compound  space group  system  method  remark  result
In3ScAl2Sb6  Pmm2, No. 25  -  GGA-PBEsol  -  mass per unit volume 4.963 g/cm^3; average nearest-neighbor distance 2.728 Å; a-axis lattice constant 4.505 Å; cell length b 13.75 Å; cell length c 6.342 Å; mean distance between the scandium site and the 4 closest atoms 2.824 Å
Co2PtNiAlSi  I212121, No. 24  -  HSE  -  formation energy from the elements -0.08 eV atom⁻¹
W3Li2  I4/mmm, No. 139  -  BEEF-vdW  -  DOS within ~0.4 eV of EF 0.847 states/eV per atom
Rb2MgI3Cl  Immm  -  r²SCAN+D3(BJ)-ATM  -  static dielectric constant ε0 8.5
LiMoOsAl  F-43m, No. 216  -  PET-MAD-S 1.6 (machine-learned potential)  without LO-TO splitting  highest phonon wavenumber at q = 0 (without LO–TO splitting) 441 cm-1
ZrNbCSi  P-3m1, No. 164  -  SG4  -  formation energy from the elements -0.78 eV atom⁻¹
CsRbH2S2  Pm, No. 6  under biaxial strain of -0.75% in the (100) plane  r²SCAN  -  softest optical mode frequency at q = 0 (negative if unstable) 25.64 cm-1
Mn2FeNi  Pmm2, No. 25  -  MACE-MPA-0 (machine-learned potential)  without LO-TO splitting  highest phonon wavenumber at q = 0 (without LO–TO splitting) 246 cm-1
HfAgZn  P4/nmm, No. 129  -  GGA-PBEsol  -  V/N 17.3 Å3/atom
NbGaF6  R-3, No. 148  -  r²SCAN  -  calculated lowest direct band-gap energy E_dir 3.589 eV
ordered Cd0.5Hg0.5S  C2, No. 5  under biaxial strain of +1.2% in the (010) plane  PET-MAD-S 1.6 (machine-learned potential)  -  V/N 23.1 Å3/atom
CdAg5  P4/mmm, No. 123  -  r²SCAN  -  DOS within ~0.2 eV of EF 0.265 states/eV per atom; ħω_p (directional average) 8.706 eV; ħω_p,ab 8.752 eV; intraband plasma energy for polarisation parallel to the c axis 8.613 eV; directionally averaged resistivity–mean free path product 9.055 10⁻¹⁶ Ω m²; basal-plane resistivity scaling figure of merit (ρ0λ) 8.705 10⁻¹⁶ Ω m²
CsAgAsCl6  C2, No. 5  -  r²SCAN  -  V/N 33.9 Å3/atom
TiNbVW  F-43m, No. 216  -  WC  -  DOS within ~0.2 eV of EF 1.688 states/eV per atom; average electron speed at the Fermi level 3.802 10⁵ m/s
Ti4CP2N  P-3m1, No. 164  -  GGA-PBEsol  -  softest optical mode frequency at q = 0 (negative if unstable) 163.2 cm-1; ab-plane electron-phonon resistivity at 300 K 28.50 micro-ohm cm; phonon contribution to the c-axis resistivity at 300 K 31.07 micro-ohm cm; λep 0.370; electronic mean free path ℓ at 300 K 5.452 nm
PtPdSe4  C2/m  -0.75% biaxial strain in the (100) plane  rVV10  -  softest optical mode frequency at q = 0 (negative if unstable) 82.75 cm-1
Pt7Ni2  P-31m, No. 162  under biaxial strain of +1.6% in the (11-20) plane  GGA-PBEsol  without LO-TO splitting  highest phonon wavenumber at q = 0 (without LO–TO splitting) 199 cm-1
PdCuSb2  P-3m1, No. 164  -  PET-OMAD-S (machine-learned potential)  without LO-TO splitting  highest phonon wavenumber at q = 0 (without LO–TO splitting) 220 cm-1
K2RhO2F  P-3m1, No. 164  -  HSE  -  formation energy from the elements -1.66 eV atom⁻¹
Mg2Al3GaO8  Cm, No. 8  -  optPBE-vdW  -  calculated lowest direct band-gap energy E_dir 4.135 eV
ordered Mg0.75Hg0.25O  Pmmm, No. 47  -  mBJ  -  me* 0.35 mₑ
La2MnSn  R3m, No. 160  -  PBEsol+DMFT  not the ground state  calculated VBM–CBM gap 0.00 eV
Sb4O4SeS  Pm, No. 6  -  rVV10  doubtful: the cell and its end members may not have kept one structure  energy relative to the composition-weighted average of Sb2O2S and Sb2O2Se in their P21/m forms 0.181 meV/atom
Y2Pt3NiAl2  P3m1, No. 156  -  LDA  -  formation energy from the elements -1.05 eV atom⁻¹